Crystal; Symmetry; Method; DOS within ~0.2 eV of E_F [states/eV per atom]
trigonal Ru5RhPt2; P3m1; HSE06; 0.803